the aqueous conversion of [Hf(C4H4O6)(H2O)6]²⁺ (square antiprismatic, singlet, ligand bound by 1 alcohol O and 1 carboxyl O, protonated at alcohol O and carboxyl O) to [Hf(C4H5O6)(OH)(H2O)6]²⁺ (dodecahedral, singlet, ligand bound by 1 carboxyl O, protonated at alcohol O ×2 and carboxyl O) (balanced by liquid water; ligand, in any protonation state: L-tartrate) was studied in PBE0-D3(BJ)/SMD//B3LYP-D4 with no outer waters (remark: not checked against measurements), where its standard Gibbs energy change (ΔG°, 25 °C) equals 21.4 kJ mol⁻¹.
Within rev-vdW-DF2, atomic O adsorbed on Ru(0001) precovered with 1.3 PhEt per nm² (1.59 nm² cell, PhEt: ethylbenzene) is found to have a shortest interfacial O–Ru bond, adsorbate O to surface Ru of 1.99 Å.
Within ωB97X-D3(BJ), gaseous HfF3(NH2)⁺ (doublet, cation of: amidotrifluorohafnium) is found to have a zero-point energy EZP of 0.805 eV, a harmonic frequency of the softest vibrational mode of 52 cm⁻¹ and a highest harmonic vibrational frequency of 3506 cm⁻¹.
Within ωB97M-V without VV10//ωB97X-D3(BJ), gaseous FeCp2 (name: bis(cyclopentadienyl)iron) is found to have a permanent dipole moment of 0.00 D and a mean static electronic polarisability of 18.0 Å3.